| crystal | system | theory | remark | result |
|---|---|---|---|---|
| zinc-blende Ge$_{0.5}$Si$_{0.5}$ | carbon-for-silicon substitution, ordered model, charge q = 0, n$_{def}$ = 1×10²⁰ cm⁻³ | r²SCAN + T-matrix and Boltzmann transport | this method missed its lab check; the real, disordered material conducts heat much less well | mean phonon-defect scattering rate (0.5 THz) 0.0015 ns⁻¹; mean phonon-defect scattering rate (1 THz) 0.031 ns⁻¹; mean phonon-defect scattering rate (1.5 THz) 0.22 ns⁻¹; mean phonon-defect scattering rate (2 THz) 1.2 ns⁻¹; mean phonon-defect scattering rate (3 THz) 24 ns⁻¹; mean phonon-defect scattering rate (4 THz) 62 ns⁻¹ |
| gas-phase dissociation PdCp(allyl) → PdCp + allyl | - | ωB97M-V//ωB97X-D3(BJ) | not checked against measurements; a structure keeps a stray imaginary mode | bond dissociation energy at 0 K 2.79 eV |
| bare (100)-oriented germanium surface with asymmetric dimers in a primitive (2×2) pattern | Cl atom (bonded to Hf, and to Ge of the surface) of intact adsorbed HfCl4, surface coverage 0.78 nm⁻² | r²SCAN on r²SCAN+rVV10 geometries | - | Bader charge of Cl (ground state) -0.61 e; Bader charge of Cl (with the core hole, counting its charge) 0.02 e; adsorbate's gain of Bader electrons with the core hole (which overstates the charge transfer) 0.33 |
| a-HfO$_{2}$/a-Al$_{2}$O$_{3}$ stack | O atom (bonded to 1 Al at 1.70 Å and 1 Hf at 1.90 Å with an angle of 148°; 5.2 Å from the defect's centre; 0.6 Å into the amorphous Al2O3 from the interface) at interstitial H (charge -1; 0.1 Å into the amorphous HfO2 from the interface) in a stack | r²SCAN ΔSCF on HSE06 geometries | atoms' shifts narrowly missed their lab check; one small model of the interface; includes a wider rearrangement of the stack; the band offset between the layers probably has the wrong sign | core-level O 1s binding-energy shift (relative to the mean line inside the amorphous HfO2 without the defect) 0.07 eV |